Calculated properties

crystal, case, method, Na displacement from the ideal lattice site [Å]
hexagonal GaN, "substitutional sodium impurity at the gallium site, +1 charge state with 3 unpaired e⁻", r2SCAN, 0.03